Formula, Symmetry, System, Theory, Remark, Surface formation energy [J/m²]
strontium diiodide(01-13) slab, "P-3m1, no. 164", -, r²SCAN+rVV10, -, 0.19
palladium monoselenide(312) slab, "P42/m, no. 84", -, r2SCAN meta-GGA, -, 0.83
RuNiSbTe3(100) slab, "P21, no. 4", -, r2SCAN meta-GGA, -, 0.62
Au2CaGe2(101) slab, "I4/mmm, no. 139", -, r2SCAN meta-GGA, -, 0.72
V4CdMg3F16(001) slab, "Cmmm, no. 65", -, r²SCAN+U, -, 0.93
Th3P4, I-43d, (310) surface, r2SCAN meta-GGA, may be polar, 1.31
Au7Ir3Zr5(110) slab, "Cmcm, no. 63", -, r2SCAN meta-GGA, -, 1.66
Al7Ru5Y(103) slab, "Imm2, no. 44", -, DFT (PBEsol), -, 2.03
Co3W2Ge(20-21) slab, "P63/mmc, no. 194", ISPIN = 1, DFT (PBEsol), -, 2.98
HfSr6O8(210) slab, "Fm-3m, no. 225", -, r2SCAN meta-GGA, -, 1.06
Ca2As7I(111) slab, "P213, no. 198", -, r2SCAN meta-GGA, -, 0.27
Sr2MgTeO6, I4/m, (101) surface, r2SCAN meta-GGA, may be polar, 2.10
BaMg2Pd, Cmcm, (112) surface, r2SCAN meta-GGA, -, 0.65
Cd3TeSe2, P3m1, (01-18) surface, r²SCAN+rVV10, -, 0.42
BaSrHfGeO6, F-43m, (110) surface, r2SCAN meta-GGA, -, 1.57
Mn4GeP(013) slab, "Pnma, no. 62", -, r2SCAN meta-GGA, -, 1.37